Task: estimate the rev-vdW-DF2 result for Cu2GaBTe4 (I-4) (+0.5% uniaxial strain along [100]).
Answer: average volume per atom 25.4 Å³/atom